compound & space group & functional & net spin moment [μ_B/atom] \\
\hline
K3CaV2O8 & C2/m & DFT (r2SCAN) & 0.00 \\
tavorite LiFeSO$_4$F & - & r2SCAN+U & 0.00 \\
LiGdO2 & Pnma & DFT (r2SCAN) & 0.00 \\
CsCeMnTe3 & Cmcm & r2SCAN+rVV10 & 0.00 \\
K4PbPu3O12 & Im-3m & DFT (r2SCAN) & 0.30 \\
MnBaO$_2$Se & Cmcm & DFT (r2SCAN) & 0.00 \\
intermetallic Sc$_3$ZnAl & Cmcm & DFT (r2SCAN) & 0.26 \\
GdPS & Pnma & DFT (r2SCAN) & 0.00 \\
intermetallic MgMnGa$_2$ & P4/mmm & DFT (r2SCAN) & 0.00 \\
lanthanum magnesium tungsten oxide (La$_2$MgWO$_6$) & P$\bar{1}$ & r2SCAN+U & 0.00 \\
intermetallic Zr$_3$Co$_2$Ru & Cmmm & DFT (r2SCAN) & 0.35 \\
Co2PoO3Cl2 & P21/m & r2SCAN+U+rVV10 & 0.00 \\
silver mercury gold chloride (Ag$_2$HgAuCl$_6$) & P1 & r2SCAN+rVV10 & 0.00 \\
MnSe$_2$O$_6$ & P2$_1$/c & r2SCAN+U & 0.33 \\
intermetallic Ni$_5$Sn & C2/m & DFT (r2SCAN) & 0.29 \\
intermetallic Zr$_6$Fe$_2$Au & Immm & DFT (r2SCAN) & 0.00 \\
VGaAsO & P4/nmm & DFT (r2SCAN) & 0.00 \\
silver manganese tin sulfide (Ag$_2$MnSnS$_4$) & Pmn2$_1$ & DFT (r2SCAN) & 0.00 \\
thallium uranium plutonium sulfide (Tl$_2$UPuS$_4$) & P2/m & r2SCAN+rVV10 & 0.00 \\
titanium chromium arsenide (TiCrAs$_2$) & P$\bar{3}$m1 & DFT (r2SCAN) & 0.00 \\
intermetallic Co$_4$IrAl$_5$ & P4/mmm & DFT (r2SCAN) & 0.00 \\
rubidium europium molybdenum oxide (RbEuMo$_2$O$_8$) & P4/nnc & DFT (r2SCAN) & 0.50 \\
potassium ytterbium selenide (KYbSe$_2$) & R$\bar{3}$m & r2SCAN+rVV10 & 0.00 \\
intermetallic VCrMn & I4mm & DFT (r2SCAN) & 0.00 \\